r2SCAN meta-GGA run on IrO2 (iridium dioxide) (Pa-3) finished: density of states within about 0.4 eV of the Fermi energy = 0.614 states/eV per atom
HSE06 hybrid DFT run on VMo7 (P4/mmm) finished: density of states within about 0.4 eV of the Fermi energy = 0.406 states/eV per atom
HSE06 hybrid DFT run on PdAsS (P213), point defect Te_S, 1 in 8 finished: density of states within about 0.4 eV of the Fermi energy = 0.333 states/eV per atom
HSE06 hybrid DFT run on La2BiO2 (I4/mmm) finished: density of states within about 0.4 eV of the Fermi energy = 0.134 states/eV per atom